amorphous SnO2, one Kr atom, at one cell's lowest site, centred 1.43 Å from the nearest atom of the undisturbed glass, closest contact Kr to O 2.61 Å, at rest / r2SCAN+rVV10 (remark: a learned potential made the glass; bonds of the glass change) / Bader charge of Kr 0.04 e / largest displacement of an atom of the glass 1.26 Å / strain energy of the glass 1.42 eV / strain energy that stays once the gas is removed 0.04 eV
Sc2O3 in non-crystalline form, one Kr atom, at one cell's bottleneck, in a ring of 5 Sc and 5 O atoms, centred 1.29 Å from the nearest atom of the undisturbed glass, closest contact Kr to O 2.54 Å, at the transition state / r2SCAN+rVV10 (remark: a learned potential made the glass; bonds of the glass change; a lower path may be missing) / Bader charge of Kr -0.02 e / largest displacement of an atom of the glass 1.58 Å / strain energy of the glass 3.94 eV